Simulation summary

- (100)-oriented Pb2CdS3 surface [Imm2], d_slab = 4.2 Å: LDA (remark: doubtful: it includes the strain energy of another functional's geometry) surface energy 0.41 J/m2
- Ti5Hf2C2N5 [C2/m], neutral titanium vacancy (site 2 of 3), 42-atom supercell, referenced to the pure elements: HSE06 (remark: doubtful: it includes the strain energy of another functional's geometry) formation energy 3.90 eV
- La2MoO6 [I41/acd], substitutional phosphorus impurity at the oxygen site (4-fold site), site fraction 1/24: r2SCAN+rVV10 substitution energy 8.06 eV
- Bi5Sb7 [Cm], neutral Sb-on-Bi antisite (site 1 of 3), 36-atom cell: PBEsol mean outward shift of the defect site's first shell of neighbours -0.047 Å, largest shift of a host atom 0.073 Å
- CsSnS3, (110)-oriented slab, thickness ≈ 7 Å, Te substituted for the outermost S: LDA ionization energy 5.11 eV
- Mo2SSe2Te, two-dimensional (2D) nanosheet: HSE06 (remark: doubtful) ionization energy 5.30 eV
- Sc3ZrO6 [P21/m], substitutional bromine impurity at the oxygen site (site 2 of 6), site fraction 1/24: MACE-MPA-0 (machine-learned potential) substitution energy 6.21 eV
- PbSn2ZnSe2S2 [P1]: PET-OMat-S (machine-learned potential) volume 27.8 Å³/atom
- wurtzite-stannite copper zinc silicon sulfide, substitutional germanium impurity at the silicon site, site fraction 1/4: evGW0@r2SCAN calculated widest gap near the Fermi level 2.055 eV, calculated gap between filled and empty levels 2.055 eV; vs experimental value: undoped Cu2ZnSiS4 (wurtz-stannite, Pmn21): band gap = 3.1 eV (indirect, E parallel to c, extrapolated to 0 K)
- (100)-oriented CuAl2AsSe2 surface [I-4m2], d_slab = 9.9 Å: PBEsol calculated band gap 0.00 eV
- MgLaPdAg [R3m], (11-20) surface, 7.0 Å film: r2SCAN work function 3.44 eV
- Nb10Si7 [P-31m], neutral niobium self-interstitial, calculated in a cell of 34 atoms: PBEsol (remark: doubtful: the average over energy may be far from the value at the Fermi level itself, and can even change the other way) density of states within about 0.4 eV of the Fermi level 0.514 states/eV per atom
- rhombohedral perovskite potassium niobate, substitutional hydrogen impurity at the oxygen site, site fraction 1/21: HSE06 calculated widest gap near the Fermi level 2.872 eV, calculated gap between filled and empty levels 0.000 eV
- TaNiSi [R-3m], substitutional zinc impurity at the silicon site, site fraction 1/8: r2SCAN+SOC substitution energy 1.03 eV
- YInGaN3, (100) film, about 11 Å thick (on the ordered crystal's own axes), with As for the outermost N: HSE06 calculated band gap 0.00 eV
- cubic triniobium tin: LDA density of states within about 0.4 eV of the Fermi level 1.196 states/eV per atom